| compound | space group | system | functional | remark | result |
|---|---|---|---|---|---|
| Co<sub>2</sub>SSe | I-42d, #122 | - | PBEsol | - | density 5.977 g/cm³; mean distance to the nearest neighbour 2.136 Å; lattice constant a 4.953 Å; lattice constant c 10.37 Å; mean distance from the Co site to its 4 nearest neighbours 2.183 Å |
| AgAu<sub>5</sub>In<sub>4</sub>Sb<sub>4</sub> | P-1, #2 | +1.5% biaxial strain in the (100) plane, other dimensions held | mBEEF | - | theoretical band gap 0.00 eV |
| AgCrPt<sub>2</sub> | P4/mmm, #123 | - | LDA | doubtful: it includes the strain energy of another functional's geometry | formation energy -0.11 eV/atom |
| Al<sub>3</sub>Co<sub>2</sub>Rh<sub>3</sub> | P4/mmm, #123 | - | PBEsol+DMFT | - | largest lasting moment of a d shell in the paramagnet 0.942 μB; largest instantaneous moment of a d shell 1.611 μB; mass enhancement of the quasiparticles 2.522 |